Compound  System  Method  Remark  log10 of the equilibrium fractional coverage by the intact molecule at 250 °C, ignoring reactions
amorphous SiO$_2$ with 4.1 OH/nm²  tricarbonyl(trimethylenemethane)ruthenium adsorbed on a full inhibitor layer of benzotriazole (bound by benzotriazole + OH* → C6H4N3* + H2O; 2.1 per nm²), supercell area 1.45 nm², p$_{gas}$ = 10 Pa  transition-state theory on ωB97M-V//r2SCAN+rVV10  not checked against measurements; one patch of a glass that a learned potential made; the slab has a lower form; with estimated vibrations  -6.1
bare W(110) surface  H2O adsorbed on a full inhibitor layer of benzaldehyde (bound by benzaldehyde → C7H5O* + ½ H2; 2.0 per nm²), supercell area 1.48 nm², p$_{gas}$ = 10 Pa  transition-state theory on rev-vdW-DF2//r2SCAN+rVV10  r2SCAN+rVV10 missed its lab check on layers' densities and losses; includes a rearrangement of the surface  -9.2
bare Cu(111)  (cyclopentadienyl)tris(dimethylamido)hafnium adsorbed on a full inhibitor layer of ethanol (bound by EtOH → C2H5O* + ½ H2; 4.7 per nm²), less one molecule per cell,, 1.48 nm² cell, gas at 10 Pa  transition-state theory on r2SCAN+rVV10  not checked against measurements; the inhibitors move aside, over an unknown barrier; with estimated vibrations  -7.6
bare TiN(100)  bis(ethylcyclopentadienyl)ruthenium adsorbed on a full inhibitor layer of isopropanol (bound by iPrOH → C3H7O* + ½ H2; 5.0 per nm²), 1.78 nm² cell, gas at 10 Pa  transition-state theory on rev-vdW-DF2//r2SCAN+rVV10  not checked against measurements; its electronic state is in doubt; with estimated vibrations  -10.3
bare Ru(10-10)  MoO2Cl2 adsorbed, 0.92 nm² cell, gas at 10 Pa  transition-state theory on r2SCAN+rVV10  r2SCAN+rVV10's magnetism here may be an artefact  0.0
amorphous Si3N4 with 4.3 NH2 and 4.3 NH per nm², carrying the product of N-H* + Ru(C6H6)(chd) → N-Ru(C6H6)(chd·H)*  H2 adsorbed, supercell area 1.16 nm², p$_{gas}$ = 10 Pa  transition-state theory on rev-vdW-DF2//r2SCAN+rVV10  not checked against measurements; one patch of a glass that a learned potential made; the precursor's own reaction is doubtful; the slab has a lower form  -7.3
amorphous HfO$_2$ with 6.7 OH/nm²  tricarbonyl(trimethylenemethane)ruthenium adsorbed on a full inhibitor layer of trimethoxy(propyl)silane (bound by Si(nPr)(OMe)3 + H* → SiC5H13O2* + CH4O; 2.5 per nm²), supercell area 1.19 nm², p$_{gas}$ = 10 Pa  transition-state theory on HSE06-D3(BJ)//r2SCAN+rVV10  not checked against measurements; one patch of a glass that a learned potential made; with estimated vibrations  -9.5
(0001)-oriented hexagonal La$_2$O$_3$ with a hydroxyl-terminated surface carrying 10.0 OH sites per nm²  aniline adsorbed, supercell area 1.20 nm², p$_{gas}$ = 10 Pa  transition-state theory on HSE06-D3(BJ)//r2SCAN+rVV10  not checked against measurements; includes a rearrangement of the surface; the slab has a lower form; the surface has many forms, and lower ones may exist  -1.9
amorphous TiO2 with 4.1 OH per nm², carrying the product of Mo(CO)6 → Mo(CO)5* + CO  H2 adsorbed, 1.46 nm² cell, gas at 10 Pa  transition-state theory on ωB97M-V//r2SCAN+rVV10  not checked against measurements; one patch of a glass that a learned potential made  -7.3
bare Mo(110) surface  acetylacetone (enol) adsorbed, supercell area 1.12 nm², p$_{gas}$ = 10 Pa  transition-state theory on rev-vdW-DF2//r2SCAN+rVV10  this method missed its lab check on desorption  0.0
Si(100)-(2×1), with one H on each dimer atom  SiH2I2 adsorbed, 1.18 nm² cell, gas at 10 Pa  transition-state theory on HSE06-D3(BJ)//r2SCAN+rVV10  not checked against measurements  -7.9
amorphous Si2N2O with 1.7 NH2, 3.4 OH and 3.4 NH per nm²  Si2H6 adsorbed, 1.18 nm² cell, gas at 10 Pa  transition-state theory on optB88-vdW//r2SCAN+rVV10  not checked against measurements; one patch of a glass that a learned potential made; the slab has a lower form  -6.8